DFT results

With r2SCAN+rVV10, we obtain for isolated Nb atom on free-standing monolayer 1H-MoS$_{2}$ with one Re-for-Mo substitution (saddle-point geometry for through-sheet diffusion) a nearest-neighbor Nb–Re distance of 2.56 Å and a deformation energy of the sheet of 7.47 eV.